First-principles data

Calculations on the exit-channel complex of the gas-phase TiF₄ + H → TiF₃ + HF abstraction (total electron spin 1/2) with PBE0-D3(BJ)//ωB97X-D3(BJ) (remark: not checked against measurements) yield an enthalpy at 298 K relative to the separated reactants of -57.8 kJ/mol. Calculations on an O atom (bonded to C, and to 2 Mo of the surface; one of 2 alike) of intact adsorbed W(CO)6 on clean Mo(110) (0.89 nm⁻² coverage) with r2SCAN+rVV10 (remark: partly dissociated, with a bond stretched by over 18%) yield a bond length O-C of 1.36 Å, a shortest bond length O-Mo (to the surface) of 2.12 Å, a longest bond length O-Mo (to the surface) of 2.37 Å and a height above the adsorbate-free surface's top heavy atom of 1.8 Å. With r²SCAN, we obtain for an O atom (bonded to 2 Ga and 2 Zn; 3.39 Å from the defect) at an O vacancy holding one H (charge +1; as H on metal; the missing O was bonded to 2 In and 1 Ga; nearest metals Ga at 1.8 Å, In at 2.0 Å, In at 2.4 Å, Zn at 3.2 Å and Zn at 3.3 Å) in amorphous InGaZnO4 (cooled at 3 K/ps) (remark: such values missed their lab check; a learned potential made the glass) a quadrupole coupling C_Q of ¹⁷O of 3.23 MHz and a field-gradient asymmetry η of 0.59. With r2SCAN+rVV10, we obtain for the removal of one surface atom as LaBr3(g) on rearranged form of hydroxylated hexagonal La2O3(0001), with OH, after replacing 7.5 OH per nm² by Br (1.20 nm² cell) (remark: not checked against measurements; a rebuilt layer, which a real surface needn't reach; an upper bound) a removal energy (at the easiest site found, with any ligands taken from the surface) of 6.34 eV. With optB88-vdW//rev-vdW-DF2, we obtain for AlBrCl adsorbed on an aluminum-terminated γ-TiAl(110) slab (remark: the same calculation in rev-vdW-DF2 missed its lab check) a formation energy (against Al(s), HBr(g), HCl(g) and H2(g)) of -3.76 eV. Calculations on the gas-phase dissociative electron attachment e⁻ + CuMe2 → CuMe + CH3⁻ with CCSD(T)//ωB97X-D3(BJ) (remark: not checked against measurements) yield a thermochemical threshold energy at 0 K of 1.05 eV. Calculations on the reaction Zr(CF3COO)3* + F* → Zr vacancy + ZrF(CF3COO)3(g) at a top Zr atom (originally bonded to 6 F) on β-ZrF4(100) (1.54 nm² cell) with ωB97M-V//r2SCAN+rVV10 (remark: not checked against measurements) yield a desorption energy of the etch product of 4.84 eV. With r2SCAN+rVV10, we obtain for a C atom (bonded to H and 2 C, and to 2 Ir of the surface; C-C 1.45 to 1.48 Å, C-surface Ir 2.14 to 2.34 Å) of intact adsorbed CoCp2 on bare Ir(111) (coverage 0.98 per nm²) (remark: partly dissociated, with a bond stretched by over 18%) a bond length C-H of 1.18 Å and a height above the adsorbate-free surface's top heavy atom of 1.8 Å. Calculations on an O atom (bonded to 2 In and 2 Zn; 3.03 Å from the defect) at an O vacancy holding one H (charge -1; as H on metal; the missing O was bonded to 1 In, 1 Ga and 2 Zn; nearest metals Ga at 1.5 Å, In at 1.9 Å, Zn at 2.2 Å, In at 3.0 Å and In at 3.6 Å) in amorphous 2:1:2 indium-gallium-zinc oxide with r²SCAN (remark: not checked against measurements; a learned potential made the glass; metals trap two of the electrons, and in HSE06 such forms are almost never as stable as charge +1; without the cell's charged background, about 0.2 eV higher per unit of positive charge; with the core hole its sign may differ) yield an initial-state O 1s binding-energy shift (relative to its element's mean in the defect-free film) of 0.41 eV and an initial-state O 1s binding-energy shift (relative to the same atom without the defect) of -0.17 eV. Calculations on the gas-phase dissociative ionization e⁻ + GaMe2(dmp) → GaMe2⁺ + dmp + 2 e⁻ (dmp: 3-dimethylaminopropyl) with PBE0-D3(BJ)//ωB97X-D3(BJ) (remark: not checked against measurements) yield a thermochemical threshold energy at 0 K of 9.58 eV. Calculations on monoclinic (P21/c) HfO2 with Gd on 6.25% of the cation sites, Sc on 6.25% of the cation sites and compensating vacancies on 3.12% of the O sites (stress-free, one quasi-random Hf28Gd2Sc2O62 cell) with LDA (remark: not checked against measurements) yield an energy relative to the polar Pca21 phase of -33.9 meV per formula unit. Calculations on O on C's site next to interstitial O in 4H-SiC (P63mc) (4H polytype, charge 0, on the C site with 4 Si at 1.89 Å) with r²SCAN (remark: such values missed their lab check; the frozen core may make Si's shifts 10 to 20% too large) yield an initial-state Si 2p binding-energy shift from the perfect crystal (mean over 4 atoms 2.1 Å from the defect's centre) of 0.27 eV, an initial-state Si 2p binding-energy shift from the perfect crystal (one atom 3.1 Å from the defect's centre) of 0.21 eV and an initial-state Si 2p binding-energy shift from the perfect crystal (one atom 3.6 Å from the defect's centre) of 0.03 eV. With transition-state theory on optB88-vdW//r2SCAN+rVV10, we obtain for the reaction O-H* + Mo(PhEt)2 → O-Mo(PhEt)(PhEt·H)* (Mo(PhEt)2 = bis(ethylbenzene)molybdenum) at a full inhibitor layer of aniline (bound by aniline + OH* → C6H6N* + H2O; 4.5 per nm²), less one molecule per cell, on amorphous Al₂O₃ film surface with an areal OH density of 7.2/nm² (A = 1.11 nm², P = 10 Pa) (remark: not checked against measurements; from a constrained structure, not a true saddle; one patch of a glass that a learned potential made; the slab has a lower form; with estimated vibrations) a log10 of the rate constant of the reaction from the adsorbed state in s⁻¹ (250 °C) of -54.5. With r²SCAN, we obtain for F interstitial in amorphous In-Ga-Zn-O (In:Ga:Zn = 1:2:1) (charge state -1, fluoride ion, F–Ga bond lengths 1.94 and 2.03 Å) (remark: a learned potential made the glass) a highest harmonic wavenumber of the defect's atoms, with the host held of 395 cm-1 and a Bader charge of that F of -0.79 e. Calculations on the gas-phase silylation TS for IrCl(CO)₃ + SiH₄ → Ir(SiH₃)(CO)₃ + HCl (step 2 of the 2-step path with 2S+1 = 1) with ωB97X-D3(BJ) yield a magnitude of the imaginary frequency of 542 cm-1, a Ir-H distance (additional bond between the two reactants) of 1.83 Å, a Ir-H Mayer bond order (additional bond between the two reactants) of 0.29 and a total Hirshfeld charge on the first reactant's atoms of -0.02 e. Calculations on aqueous-phase Sn–O bond scission by HF + H₃O⁺ in the SnO₂ model cluster Sn(OH)₂F-OSn(OH)₃ (explicit solvation by 3 extra waters, 1 molar etchant in preassociated form, bond from metal to entering group formed first) with ωB97M-V/SMD//B3LYP-D4 (remark: this method missed its lab check; the change with temperature is unreliable; the metal has fewer neighbors than in many solids, so may react far more easily than its film; the metal may hold too few waters; ωB97M-V's barriers on metals are below measured ones; forms with a further bridge, which can be much lower, were left out) yield a Gibbs energy barrier at 80 °C (largest rise from the reactants or any minimum reached first) of 66.2 kJ/mol and a log10 of the Eyring rate per bond in s⁻¹ (80 °C, 1 mol/L of preassociated etchant) of 3.1.